Q: What does r²SCAN+rVV10 give for a neutral Te vacancy in Cr3Te4 in C2/m (site 4i at 0.12 0 0.45, Te-rich)?
A: The unrelaxed defect formation energy is 2.37 eV and the total moment difference (final − initial) is 2 Bohr magnetons.

Q: What does r2SCAN give for the point defect V$_{Ag}^{0}$ in Ag10 Ca1 Pd2 in Fmmm (8d (0.25, 0, 0.25), Ag-rich chemical potentials)?
A: The unrelaxed defect formation energy is 0.95 eV and the total moment difference (final − initial) is 0.0 Bohr magnetons.

Q: What does r2SCAN give for the point defect V$_{O}^{0}$ in CuO (copper monoxide) in P4$_{2}$/mmc (μ_O at the O-rich limit)?
A: The unrelaxed defect formation energy is 3.06 eV and the total moment difference (final − initial) is 2 Bohr magnetons.

Task: estimate the r²SCAN+rVV10 result for the point defect V$_{Ga}^{0}$ in Al1 Ga1 Se4 Sr1 in P4/nbm (μ_Ga at the Ga-rich limit).
Answer: unrelaxed defect formation energy 4.95 eV and total moment difference (final − initial) 1 Bohr magnetons